Computed values

O2 Ti1 (Pnma) by HSE06 -> calculated E_gap 4.78 eV; vs lab value: O2 Ti1 (anatase, I41/amd): band gap 3.2 eV